{"compound": "Br₂Cl₃Cs₂IPb₂", "space_group": "Pmm2", "method": "DFT-PBEsol", "average volume per atom [A^3/atom]": 39.3}
{"compound": "Ag₃Rh", "space_group": "Cmmm", "method": "PET-OMat-S (machine-learned potential)", "average volume per atom [A^3/atom]": 16.7}